## rhombohedral KYTe₂ (space group #166)
AMSET without the carriers' screening of phonons (r2SCAN's bands fitted to HSE06's, with spin-orbit coupling) results
share of polar phonons in the pure crystal's scattering of electrons at 600 K: 97 %
ratio of the best axis's peak power factor with electrons at 600 K by AMSET to the worst axis's at that doping: 3.3
peak power factor with electrons at 600 K by AMSET along the best axis: 14.0 μW/(cm K²)
conductivity with 10¹⁹ electrons per cm³ at 600 K by AMSET: 18 S/cm
mobility with 10¹⁹ electrons per cm³ at 600 K by AMSET: 11 cm²/(V s)